DFT results

Within DD-r²SCANH with spin-orbit coupling, hexagonal NaRaAs [P-62m] is found to have a theoretical band gap of 1.29 eV.
Within r²SCAN+U, rhombohedral K<sub>2</sub>Ni<sub>2</sub>(TeO<sub>3</sub>)<sub>3</sub> [R3m] is found to have a theoretical band gap of 3.45 eV.